Within AM05, Cs₂RbCl₃ [No. 164] (remark: doubtful: it includes the strain energy of another functional's geometry) is found to have an energy of formation of -1.94 eV per atom. Within rVV10, Ge3SSe5 [P3m1] is found to have a density of states within about 0.2 eV of the Fermi level of 0.342 states/eV per atom, a shear modulus (Hill average) of 15.17 GPa, a Young's modulus (Hill average) of 40.03 GPa, an elastic constant C11 of 97.97 GPa, an elastic constant C12 of 42.08 GPa and an elastic constant C13 of 22.15 GPa. SnGeSTe [Pm] (+0.5% biaxial strain in the (100) plane) was studied in optB86b-vdW, where its calculated band gap equals 0.00 eV. ZrTaSe3Te [P3m1] (at 4 GPa) was studied in rVV10, where its density of states within about 0.2 eV of the Fermi level equals 0.799 states/eV per atom. MgPb2SnTe2S2 [P2/m] was studied in r2SCAN+rVV10 (remark: doubtful: the cell and its end members may not have kept one structure), where its energy of mixing from MgPb2SnTe4 and MgPb2SnS4 in the P2/m structure equals 90.83 meV/atom. Within GLLB-SC, CaZn₃SeTeS₂ [No. 25] (remark: doubtful) is found to have a hole mass (harmonic mean over directions) of 0.464 m_e. K2Tl3InBr6 [C2] (+0.5% biaxial strain in the (001) plane) was studied in DFT (PBEsol), where its volume equals 35.2 Å³ per atom. Within OFR2, CaRh₂GaSi [No. 107] is found to have a calculated band gap of 0.00 eV. Within DFT (r2SCAN), Ca₂Pd [No. 140] is found to have a density of states within about 0.2 eV of the Fermi level of 0.543 states/eV per atom, a Drude plasma energy (mean over directions) of 3.485 eV, a Drude plasma energy (in the basal plane) of 3.144 eV, a Drude plasma energy (along c) of 4.082 eV, a resistivity times mean free path, ρλ (mean over directions) of 21.13 10⁻¹⁶ Ω m² and a resistivity times mean free path, ρλ (in the basal plane) of 24.88 10⁻¹⁶ Ω m². Within optB88-vdW, Ir₂RhCo₂ [No. 63] (remark: doubtful: it includes the strain energy of another functional's geometry) is found to have an energy of mixing from Rh3Co2 and Ir3Co2 in the I4/mmm structure of -10.01 meV/atom. Within DFT (PBEsol), RuNiCu [No. 99] is found to have an elastic constant C13 of 195.8 GPa, an elastic constant C33 of 279.7 GPa, an elastic constant C44 of 135.1 GPa, a largest spin moment on one atom of 0.298 μB, a Poisson's ratio (Hill average) of 0.335 and a longitudinal speed of sound in a polycrystal of 5.813 km/s. Within rev-vdW-DF2, BaSr₂CaSe₄ [No. 10] is found to have a calculated smallest direct gap of 2.186 eV. Within PET-OMAD-S (machine-learned potential), Pd₂Cu₂InSn [No. 107] ((110) in-plane biaxial strain of -0.8%) is found to have a volume of 16.1 Å³ per atom. Within r2SCAN+SOC, CaPtGe [No. 194] is found to have an energy of formation of -0.91 eV per atom. Li4CuNF2 [Immm] was studied in DFT-LDA, where its energy of formation equals -1.75 eV per atom. InPS [No. 11] was studied in DFT (r2SCAN), where its mean distance from the P site to its 3 nearest neighbours equals 2.406 Å. NaGaGeO₄ [No. 82] was studied in hybrid DFT (HSE06), where its calculated smallest direct gap equals 5.330 eV. Within DFT (PBEsol), CaNi2Si [R-3m] is found to have a lowest optical phonon at the zone centre (negative if imaginary) of 114.6 cm⁻¹, a resistivity from phonons at 300 K (in the basal plane) of 6.708 μΩ cm, a resistivity from phonons at 300 K (along c) of 55.70 μΩ cm, an electron-phonon coupling constant λ of 0.320 and an electrons' mean free path at 300 K of 10.45 nm. Within DFT (r2SCAN), Eu₃MgSe₂Te₂ [No. 160] is found to have a density of states within about 0.2 eV of the Fermi level of 1.343 states/eV per atom, a spin polarisation near the Fermi level of 99.86 % and a largest spin moment on one atom of 6.569 μB. Within hybrid DFT (HSE06), HfCd [No. 129] is found to have a density of states within about 0.2 eV of the Fermi level of 0.330 states/eV per atom. ScAgCuMg [F-43m] was studied in DFT (r2SCAN), where its lowest optical phonon at the zone centre (negative if imaginary) equals 89.20 cm⁻¹. Within DFT (r2SCAN), ordered AlAs₀.₂₅Sb₀.₇₅ [No. 25] is found to have a lowest optical phonon at the zone centre (negative if imaginary) of 66.19 cm⁻¹, a mean lattice thermal conductivity at 300 K of 40.97 W/(m K) and a mean lattice thermal conductivity at 300 K with a single isotope of each element of 42.29 W/(m K). LaPdCu₂ [No. 160] was studied in PET-OMat-S (machine-learned potential), where its energy of formation equals -0.38 eV per atom. InBPSb [No. 160] (-1.5% uniaxial deformation along [0001]) was studied in DFT (r2SCAN), where its energy relative to the unstrained cell equals 2.826 meV/atom and its uniaxial stress, positive in tension equals -2.701 GPa.